DFT results

compound & symmetry & expt. & theory & result \\
\hline
Li3AtCl2 & Imm2 & - & r2SCAN shifted to the HSE06 gap+SOC & refractive index at 589 nm for light polarized along a 1.81; refractive index at 589 nm for light polarized along b 1.80; refractive index along the c axis at 589 nm 1.82 \\
NaAsO3NH3 & P63 & - & r2SCAN shifted to the HSE06 gap & refractive index for 589 nm light polarised normal to the c axis 1.67; refractive index along the c axis at 589 nm 1.59 \\
KLiPtBr6 & P312 & - & r2SCAN+rVV10 shifted to the HSE06 gap & refractive index for 589 nm light polarised normal to the c axis 2.25; refractive index along the c axis at 589 nm 2.13 \\
ZnNi2IrO6 & R3 & - & r2SCAN+U shifted to the HSE06 gap & refractive index for 589 nm light polarised normal to the c axis 2.64; refractive index along the c axis at 589 nm 2.38 \\
ZnScNpO6 & P-31c & - & r2SCAN shifted to the HSE06 gap & refractive index for 589 nm light polarised normal to the c axis 2.45; refractive index along the c axis at 589 nm 2.30 \\
Ba7In2Se6F8 & C2/m & - & r2SCAN shifted to the HSE06 gap & principal refractive index at 589 nm (axis inclined 10° to c) 2.25; n (λ = 589 nm, E at 27° to a) 2.25; refractive index at 589 nm for light polarized along b 2.35 \\
CeTaO4Br & C2/m & - & r2SCAN shifted to the HSE06 gap & refractive index at 589 nm for light polarized along b 2.21; principal refractive index at 589 nm (axis inclined 45° to c) 2.35; n (λ = 589 nm, E at 25° to a) 3.21 \\
CuCrSnS4 & Imma & - & r2SCAN shifted to the HSE06 gap & refractive index at 589 nm for light polarized along a 3.41; refractive index at 589 nm for light polarized along b 3.60; refractive index along the c axis at 589 nm 3.64 \\
PaO2Br & Cmcm & - & r2SCAN+rVV10 shifted to the HSE06 gap & refractive index at 589 nm for light polarized along a 2.06; refractive index at 589 nm for light polarized along b 2.12; refractive index along the c axis at 589 nm 2.21 \\
Fr2KAt3 & P-3m1 & - & r2SCAN+rVV10 shifted to the HSE06 gap & refractive index for 589 nm light polarised normal to the c axis 1.86; refractive index along the c axis at 589 nm 1.87 \\
Gd2GeO5 & Pnma & Gd2GeO5 (P21/c): refractive index 1.941 & r2SCAN shifted to the HSE06 gap & refractive index at 589 nm for light polarized along a 1.94; refractive index at 589 nm for light polarized along b 1.96; refractive index along the c axis at 589 nm 1.95 \\
Nd5Co2O12 & P1 & - & r2SCAN+U shifted to the HSE06 gap & n (λ = 589 nm, E at 9° to a) 2.38; principal refractive index at 589 nm (axis inclined 11° to c) 2.67; real part of the refractive index at 589 nm with the electric field 32° off the b axis 3.28 \\
C7H10N2O2 & P-1 & - & r2SCAN+rVV10 shifted to the HSE06 gap & real part of the refractive index at 589 nm with the electric field 26° off the b axis 1.50; refractive index at 589 nm for light polarized almost perpendicular to the bc plane 1.81; principal refractive index at 589 nm (axis inclined 19° to c) 1.90 \\
RbLiIrCl6 & P312 & - & r2SCAN+rVV10 shifted to the HSE06 gap & refractive index for 589 nm light polarised normal to the c axis 1.61; refractive index along the c axis at 589 nm 1.93 \\
Rb2Eu2SbAs & P4mm & - & r2SCAN+rVV10 shifted to the HSE06 gap & refractive index for 589 nm light polarised normal to the c axis 2.10; refractive index along the c axis at 589 nm 2.35 \\
La2SiO4(CN2) & P-1 & - & r2SCAN shifted to the HSE06 gap & principal refractive index at 589 nm (axis inclined 34° to c) 1.83; n (λ = 589 nm, E at 47° to a) 1.84; real part of the refractive index at 589 nm with the electric field 41° off the b axis 2.13 \\
RbAgBiCl6 & C2 & - & r2SCAN+rVV10 shifted to the HSE06 gap & n (λ = 589 nm, E at 34° to a) 1.70; principal refractive index at 589 nm (axis inclined 38° to c) 2.05; refractive index at 589 nm for light polarized along b 2.15 \\
Rb4U3Si4O17 & C2/m & - & r2SCAN+U shifted to the HSE06 gap & refractive index at 589 nm for light polarized along b 1.69; index of refraction for 589 nm light polarized perpendicular to the bc-plane 1.73; refractive index along the c axis at 589 nm 1.89 \\
LiSr2RuN4 & P21/m & - & r2SCAN shifted to the HSE06 gap & refractive index at 589 nm for light polarized along b 1.45; principal refractive index at 589 nm (axis inclined 8° to c) 2.45; refractive index at 589 nm for light polarized almost perpendicular to the bc plane 2.74 \\
CsTlAg2Br4 & I222 & - & r2SCAN shifted to the HSE06 gap+SOC & refractive index at 589 nm for light polarized along a 2.11; refractive index at 589 nm for light polarized along b 2.08; refractive index along the c axis at 589 nm 2.01 \\
CuFe2(P2O7)2 & P21/c & - & r2SCAN+U shifted to the HSE06 gap & n (λ = 589 nm, E at 3° to a) 1.72; refractive index at 589 nm for light polarized along b 1.73; 589 nm index of refraction with vibration direction nearly normal to (001) 1.75 \\
Sr2BiAlSe5 & Cmc21 & - & r2SCAN shifted to the HSE06 gap+SOC & refractive index at 589 nm for light polarized along a 3.61; refractive index at 589 nm for light polarized along b 3.43; refractive index along the c axis at 589 nm 3.35 \\
Ca3CrN4 & Pnma & - & r2SCAN shifted to the HSE06 gap & refractive index at 589 nm for light polarized along a 2.75; refractive index at 589 nm for light polarized along b 2.81; refractive index along the c axis at 589 nm 2.68 \\
KPaVO4 & Imma & - & r2SCAN+U shifted to the HSE06 gap & refractive index at 589 nm for light polarized along a 1.94; refractive index at 589 nm for light polarized along b 2.11; refractive index along the c axis at 589 nm 2.11 \\
CdAu2O4 & I41/a & - & r2SCAN shifted to the HSE06 gap & refractive index for 589 nm light polarised normal to the c axis 2.57; refractive index along the c axis at 589 nm 2.78 \\
CrGeTe3 (chromium germanium tritelluride) & R-3 & - & r2SCAN+rVV10 shifted to the HSE06 gap & refractive index for 589 nm light polarised normal to the c axis 4.44; refractive index along the c axis at 589 nm 3.59 \\
Gd3ZnAlS7 & P63 & - & r2SCAN shifted to the HSE06 gap & refractive index for 589 nm light polarised normal to the c axis 2.62; refractive index along the c axis at 589 nm 2.55 \\
Sc2S2IBr & Pmm2 & - & r2SCAN+rVV10 shifted to the HSE06 gap & refractive index at 589 nm for light polarized along a 2.60; refractive index at 589 nm for light polarized along b 2.54; refractive index along the c axis at 589 nm 2.40 \\
Ba2Ca2BiAsO & I4mm & - & r2SCAN shifted to the HSE06 gap+SOC & refractive index for 589 nm light polarised normal to the c axis 3.27; refractive index along the c axis at 589 nm 3.32 \\
Cr2TiO5 & Cmcm & - & r2SCAN+U shifted to the HSE06 gap & refractive index at 589 nm for light polarized along a 2.27; refractive index at 589 nm for light polarized along b 2.30; refractive index along the c axis at 589 nm 2.35 \\
CsRb2PuF6 & P21/c & - & r2SCAN shifted to the HSE06 gap & refractive index at 589 nm for light polarized along b 1.46; 589 nm index of refraction with vibration direction nearly normal to (001) 1.46; n (λ = 589 nm, E at 4° to a) 1.47 \\
CsCrBr3 (caesium chromium tribromide) & C2/c & - & r2SCAN+U+rVV10 shifted to the HSE06 gap & n (λ = 589 nm, E at 41° to a) 1.85; refractive index at 589 nm for light polarized along b 1.86; principal refractive index at 589 nm (axis inclined 43° to c) 1.89 \\